{"compound": "Pb2CGe", "space_group": "No. 160", "system": "nitrogen substituting for carbon (N_C), 1 in 7", "method": "PBE", "energy of substitution [eV]": -1.13}
{"compound": "CoTe (10-10)", "space_group": "No. 194", "system": "6.7 Å film", "method": "PBE", "N(E) within ~0.2 eV of E_F [states/eV per atom]": 0.960}
{"compound": "YP (001)", "space_group": "No. 225", "system": "8.4 Å film", "method": "PBEsol", "remark": "doubtful", "N(E) within ~0.2 eV of E_F [states/eV per atom]": 0.088}
{"compound": "SnGe4Si (100)", "space_group": "No. 44", "system": "4.1 Å film, hydrogen-capped", "method": "PET-OMat-S (machine-learned potential)", "surface energy referenced to the bulk and molecular H2 [J/m²]": 0.219}
{"compound": "ordered Ga0.4Al0.6Sb", "space_group": "No. 5", "system": "cadmium substituting for gallium (Cd_Ga), 1 in 6", "method": "r2SCAN", "computed maximum bandgap in the neighbourhood of the Fermi energy [eV]": 1.163, "computed occupied-unoccupied gap [eV]": 0.000}
{"compound": "BiSbI6", "space_group": "No. 146", "method": "PBE+D3", "remark": "doubtful: it includes the strain energy of another functional's geometry", "formation energy from the elements [eV atom⁻¹]": -0.71}
{"compound": "ZrNiGe2 (100)", "space_group": "No. 31", "system": "7.9 Å film", "method": "rSCAN", "computed E_gap [eV]": 0.00}
{"compound": "ordered Ge0.5Si0.5O2", "space_group": "No. 31", "method": "PBEsol", "lattice constant a [Å]": 2.795, "cell length b [Å]": 8.672, "c-axis length [Å]": 4.313, "crystal density [g/cm^3]": 5.234, "mean NN distance [Å]": 1.821, "shortest interatomic contact [Å]": 1.798}
{"compound": "YTaMo2W2", "space_group": "Imm2", "method": "r2SCAN", "N(E) within ~0.4 eV of E_F [states/eV per atom]": 0.481}
{"compound": "Ag2NiSn (100)", "space_group": "No. 129", "system": "6.3 Å film", "method": "PBE", "remark": "doubtful: it includes the strain energy of another functional's geometry", "surface energy per unit area [J/m²]": 0.82}
{"compound": "WO2", "system": "film, in (100) orientation,, about 10 Å thick, with S for the outermost O", "method": "vdW-DF-cx", "N(E) within ~0.2 eV of E_F [states/eV per atom]": 0.370}
{"compound": "L21 TiRu2Al", "system": "neutral ruthenium vacancy (V_Ru), 32-atom cell", "method": "LDA", "remark": "doubtful", "N(E) within ~0.4 eV of E_F [states/eV per atom]": 0.695}
{"compound": "NbO2 (110)", "space_group": "No. 88", "system": "6.9 Å film", "method": "PW91", "remark": "doubtful: it includes the strain energy of another functional's geometry", "surface energy per unit area [J/m²]": 0.89}
{"compound": "Rh2Cu (101)", "space_group": "No. 140", "system": "3.7 Å film", "method": "PBE", "net magnetic moment μ [Bohr magnetons per atom]": 0.00}
{"compound": "ordered W0.25Mo0.75C (100)", "space_group": "No. 44", "system": "7.2 Å film", "method": "r2SCAN", "remark": "doubtful", "N(E) within ~0.2 eV of E_F [states/eV per atom]": 0.360}
{"compound": "Sc3InN4", "space_group": "R-3m", "system": "(11-20) surface, 6.4 Å film", "method": "PBE", "ionization potential [eV]": 3.67}